Computed values

crystal; symmetry; case; functional; remark; result
Bi2Se2ClI; P3m1; -; HSE06+D3(BJ); -; "theoretical maximum bandgap in the neighbourhood of the Fermi energy 1.579 eV; theoretical ε(lowest unoccupied) − ε(highest occupied) 1.579 eV"
Ga6Al2P3As5; Pm; -; DD-PBE0; -; "theoretical maximum bandgap in the neighbourhood of the Fermi energy 1.682 eV; theoretical ε(lowest unoccupied) − ε(highest occupied) 1.682 eV"
RbAg3Te2; P-3m1; neutral Rb vacancy, 36-atom cell; HSE; -; "theoretical maximum bandgap in the neighbourhood of the Fermi energy 2.364 eV; theoretical ε(lowest unoccupied) − ε(highest occupied) 0.000 eV"
BiSbSe3; Pmn21; Pb substituting for Bi (5-fold site), 1 in 8; r2SCAN+D3(BJ); -; "theoretical maximum bandgap in the neighbourhood of the Fermi energy 0.940 eV; theoretical ε(lowest unoccupied) − ε(highest occupied) 0.000 eV"
ZrGeO4; I4_1/a; erbium atom occupying a zirconium lattice site, 1 out of 4; GGA-PBEsol; -; "theoretical maximum bandgap in the neighbourhood of the Fermi energy 3.202 eV; theoretical ε(lowest unoccupied) − ε(highest occupied) 0.161 eV"
Bi3InO6; R-3; -; HISS; -; "theoretical maximum bandgap in the neighbourhood of the Fermi energy 3.979 eV; theoretical ε(lowest unoccupied) − ε(highest occupied) 3.979 eV"
Ga2Al3BAs6; Pm; -; DD-RSH-CAM; -; "theoretical maximum bandgap in the neighbourhood of the Fermi energy 1.214 eV; theoretical ε(lowest unoccupied) − ε(highest occupied) 1.214 eV"
W3MoS7Se; Pm; neutral antisite tungsten on the sulfur sublattice (site 5 of 7), periodic cell with 24 atoms; HSE; -; "theoretical maximum bandgap in the neighbourhood of the Fermi energy 0.551 eV; theoretical ε(lowest unoccupied) − ε(highest occupied) 0.551 eV; total magnetization of the cell 2 Bohr magnetons; maximum local spin moment 1.406 Bohr magnetons"
In2GaAlSb4; P-4m2; -; HSE; -; "theoretical maximum bandgap in the neighbourhood of the Fermi energy 0.714 eV; theoretical ε(lowest unoccupied) − ε(highest occupied) 0.714 eV"
PbPo; Fm-3m; neutral H interstitial, 32-atom cell; r2SCAN+rVV10; -; "theoretical maximum bandgap in the neighbourhood of the Fermi energy 0.489 eV; theoretical ε(lowest unoccupied) − ε(highest occupied) 0.000 eV"
GaAlSe3; -; sheet; HSE12s; -; "theoretical maximum bandgap in the neighbourhood of the Fermi energy 2.568 eV; theoretical ε(lowest unoccupied) − ε(highest occupied) 2.568 eV"
CsIn5S8; C2/m; neutral S vacancy (site 4 of 4), 28-atom cell; DD-RSH-CAM; -; "theoretical maximum bandgap in the neighbourhood of the Fermi energy 2.156 eV; theoretical ε(lowest unoccupied) − ε(highest occupied) 2.156 eV"
GeTi3O8; P2/m; hydrogen atom occupying an oxygen lattice site (site 1 of 4), 6.25% H doping; LDA; doubtful: the moment doesn't fit the electron count, so bands are partly filled on this k-mesh; "theoretical maximum bandgap in the neighbourhood of the Fermi energy 1.627 eV; theoretical ε(lowest unoccupied) − ε(highest occupied) 0.000 eV"
CoB2O4; C2/c; antimony atom occupying a cobalt lattice site, 25% Sb doping; GGA-PBEsol; "not the ground state; doubtful"; theoretical maximum bandgap in the neighbourhood of the Fermi energy 0.486 eV
RhPoBr; -; neutral Po vacancy in a sheet, 36-atom cell; GGA-PBEsol; -; "theoretical maximum bandgap in the neighbourhood of the Fermi energy 0.773 eV; theoretical ε(lowest unoccupied) − ε(highest occupied) 0.773 eV"
In4AlPAs4; I-4m2; -; HSE; -; "theoretical maximum bandgap in the neighbourhood of the Fermi energy 0.959 eV; theoretical ε(lowest unoccupied) − ε(highest occupied) 0.959 eV"